ωB97X-D3(BJ) run on gaseous InCl2(hmds)⁺, doublet, cation of: (bis(trimethylsilyl)amido)dichloroindium finished: center–ligand internuclear distance R(In–Cl) = 2.263 Å, In–N distance = 2.113 Å, angle between two In–Cl bonds = 135 °, θ_Cl-In-N = 112 °